Computed values

| compound | case | theory | remark | initial-state Ga 1s binding-energy shift (relative to its element's mean in the defect-free film) [eV] | initial-state Ga 1s binding-energy shift (relative to the same atom without the defect) [eV] |
|---|---|---|---|---|---|
| underdense amorphous InGaZnO4 of density 5.24 g/cm³ | Ga atom (bonded to 4 O; 3.23 Å from the defect) at interstitial H (charge -1; as a hydroxyl; nearest metals Zn at 2.4 Å, In at 2.6 Å, In at 3.0 Å, Ga at 3.2 Å and Ga at 3.2 Å) | r2SCAN | not checked against measurements; a learned potential made the glass; metals trap two of the electrons, and in HSE06 such forms are almost never as stable as charge +1; includes a lasting rearrangement of the glass; without the cell's charged background, about 0.2 eV higher per unit of positive charge; with the core hole its sign may differ | -0.10 | -0.06 |